Computed values

gas-phase dissociative electron attachment e⁻ + SnMe2F → SnMe2 + F⁻ by r²SCAN-D4//ωB97X-D3(BJ) (remark: not checked against measurements) → 0 K thermochemical limit for the reaction 0.93 eV
a-InZnO (In:Zn = 1:2), Zn atom (neighbours O at 2.00, 2.02, 2.03 and 2.07 Å; H at 1.69 Å; nearest metal In at 3.03 Å; 1.69 Å from the defect) at interstitial H (charge 0; as H on metal; nearest metals Zn at 1.7 Å, Zn at 1.8 Å, Zn at 2.9 Å, In at 3.1 Å and Zn at 3.2 Å) by HSE06 on r²SCAN geometries (remark: a learned potential made the glass; this form is never the stable one in HSE06) → s-projected atomic spin population (PAW sphere) -0.013 electrons, p-projected spin density integrated over the atomic PAW sphere 0.011 electrons, n_d↑ − n_d↓ in the atom's PAW sphere 0.078 electrons
cubic AlSb, interstitial O atom by r²SCAN+rVV10 with HSE06 band edges (remark: a further charge may be stable; a lower state may be missing) → max. stable charge state q 0.00 e, lowest stable defect charge state -2 e
the reaction Ir(EtCp)(cod)* → Ir(cyclo[CCH2CH2CHCHCH2CH2CH])(EtCp)* + H* on Ir(111) precovered with 5.0 O per nm², 1.61 nm² cell, cod: 1,5-cyclooctadiene by rev-vdW-DF2 (remark: this method missed its lab check on clean surfaces' barriers; the barrier may be too high, as the path starts above the reactants' lowest state) → forward barrier E_a,fwd, referenced to the adsorbed reactant 0.97 eV, difference in gas-referenced transition-state energy between the covered and clean surfaces (covered − clean) 0.28 eV
bare Mo(110), C atom (bonded to 3 H and C; one of 2 alike) of intact adsorbed SiMe3(NEt2), coverage 0.89 per nm² by RPBE ΔSCF on r²SCAN+rVV10 geometries (remark: not checked against measurements; the hole is probably overscreened in this small cell; a charge-transfer final state, so the main line may lie higher) → core-level C 1s binding-energy shift (relative to C bonded to 3 H and C in gaseous SiMe3(NEt2), after adding the adsorbate-free surface's work function) -0.21 eV
the reaction CH2C* → CHC* + H* on Si-terminated Mo3Si(110) by RPBE//rev-vdW-DF2 (remark: not checked against measurements) → reaction energy for separately adsorbed reactants and products 0.81 eV
rutile TiO2 with 2 Y for Ti and 1 O vacancy in 16 formula units, lowest arrangement found, stress-free, space group P1 by r²SCAN+rVV10 (remark: not checked against measurements; the rutile cell is partly reconstructed; the rutile cell can't hold a distortion that may lower it) → O contribution to the valence band maximum 0.98, fractional contribution of titanium to the conduction band edge 0.93, fractional contribution of oxygen to the conduction band edge 0.06
gaseous boron tribromide (BBr3), B atom (bonded to 3 Br), gas phase, single molecule by r²SCAN+rVV10 → bond distance R(B–Br) 1.90 angstrom
gas-phase reaction SbCl2(hmds) → SbCl2 + hmds, hmds: bis(trimethylsilyl)amido by ωB97M-V//PBE0-D3(BJ) (remark: not checked against measurements) → bond dissociation enthalpy at 298 K 305.8 kJ/mol, Gibbs free energy of reaction at 298 K and 1 bar 240 kJ/mol, Gibbs free energy of reaction at 500 K and 1 bar 195 kJ/mol, Gibbs free energy of reaction at 700 K and 1 bar 151 kJ/mol
reduced-density amorphous InGaZnO4 (ρ = 4.75 g cm⁻³), Zn atom (bonded to 4 O; 3.73 Å from the defect) at an O vacancy holding one H (charge +1; as H on metal; the missing O was bonded to 2 In and 1 Zn; nearest metals In at 2.1 Å, Zn at 2.5 Å, In at 2.6 Å, Zn at 2.9 Å and Zn at 3.7 Å) by LAK on r²SCAN geometries (remark: such values missed their lab check; a learned potential made the glass; the sign means little, as η is near 1) → ⁶⁷Zn quadrupole coupling constant (C_Q) -15.9 MHz
In-Ga-Zn oxide (amorphous, 1:2:1 metal atomic ratio), O atom (bonded to 1 In, 2 Ga and 1 Zn; to 1 In and 3 Zn without the defect; 2.81 Å from the defect) at interstitial H (charge -1; as a hydroxyl; nearest metals Ga at 2.5 Å, Ga at 2.6 Å, Ga at 2.6 Å, In at 2.7 Å and Ga at 3.4 Å) by DFT-r2SCAN (remark: such values missed their lab check; a learned potential made the glass; metals trap two of the electrons, and in HSE06 such forms are almost never as stable as charge +1; includes a lasting rearrangement of the glass) → ¹⁷O quadrupole coupling C_Q (eQV_zz/h) -2.55 MHz, EFG tensor asymmetry 0.24
fluorinated wurtzite ZnO(10-10) with 11.9 F/nm², reaction Zn(CH3COO)* + F* + CH3COOH(g) → Zn(CH3COO)2* + HF(g) at a top Zn atom (originally bonded to 4 F and 1 O), surface area of 1.34 nm² per cell by HSE06-D3(BJ)//r²SCAN+rVV10 (remark: not checked against measurements; the surface is metastable, as it has a lower form) → reaction energy of the ligand's uptake -0.91 eV
AlN(0001) with 3 OH + 1 H2O per four top-layer Al atoms, one on each, etch step *Al + *OH + HF(g) + NH3(g) → *Al-F + H2O(g) + NH3(g) (HF turning OH into H2O, with NH3 as the proton's relay), simulation cell of 1.00 nm² by rev-vdW-DF2//r²SCAN+rVV10 (remark: not checked against measurements; a barrierless path may exist; a higher saddle may lie on the way; other bonds change too; the polar slab has an unscreened field; the saddle covers only a later part of the step; the surface is metastable, as it has a lower form) → activation energy relative to the start of the reaction path 0.78 eV, saddle-point energy relative to the separated-reactant asymptote -0.88 eV
amorphous Si3N4 with 4.3 NH2 and 4.3 NH per nm², reaction [C4H7O2]* + Hf(NMe2)4 → NMe2* + [C4H7O2]Hf(NMe2)3 (Hf(NMe2)4 = tetrakis(dimethylamido)hafnium) at a full inhibitor layer of butanoic acid (bound by nPrCOOH + NH2* → C4H7O2* + NH3; 4.3 per nm²), less one molecule per cell,, 1.16 nm² cell, gas at 10 Pa by transition-state theory on ωB97M-V//r²SCAN+rVV10 (remark: not checked against measurements; a higher saddle may lie on the way; its edge-sharing tetrahedra may be unusually reactive; one patch of a glass that a learned potential made; the slab has a lower form; with estimated vibrations) → base-10 logarithm of the per-site net rate in s⁻¹ at 150 °C, assuming no competing reactions -30.8, base-10 logarithm of the per-site net rate in s⁻¹ at 250 °C, assuming no competing reactions -26.2, base-10 logarithm of the per-site net rate in s⁻¹ at 350 °C, assuming no competing reactions -23.1
amorphous Al2O3 with 7.2 OH per nm², reaction [C6H13S]* + MoCl5 → Cl* + [C6H13S]MoCl4 at a full inhibitor layer of hexanethiol (bound by HexSH + OH* → C6H13S* + H2O; 4.5 per nm²), less one molecule per cell,, 1.11 nm² cell by HSE06-D3(BJ)//r²SCAN+rVV10 (remark: not checked against measurements; in the adsorbed product the ligand only bridges to the surface; one patch of a glass that a learned potential made; the slab has a lower form) → energy of the adsorbed products relative to the separated reactants -1.94 eV
Ta(NH2)Cl4 adsorbed on N-terminated ε-TaN(10-11) by optB88-vdW//rev-vdW-DF2 (remark: the same calculation in rev-vdW-DF2 missed its lab check; a bond is so stretched that an adsorbate may be little more than its pieces; some starts fell apart, so it may be short-lived) → formation energy relative to Ta(s), HCl(g), NH3(g) and H2(g) -8.67 eV